First-principles data

r2SCAN gives monoclinic BaF6Nb (C2/m, No. 12) an average volume per atom of 15 A^3/atom.
r2SCAN gives tetragonal Cu2HgLi2S8Sn2Zn (P-4, No. 81) a K0 of 55 GPa.
r2SCAN gives orthorhombic O8PtZn6(0 1 0) (Pnnm, No. 58) a surface energy σ of 1.0 J/m².
HSE06+D3 predicts that monoclinic Al2Cs3SbTe3 (C2, No. 5) has a net magnetic moment μ of 0.0 μB per atom.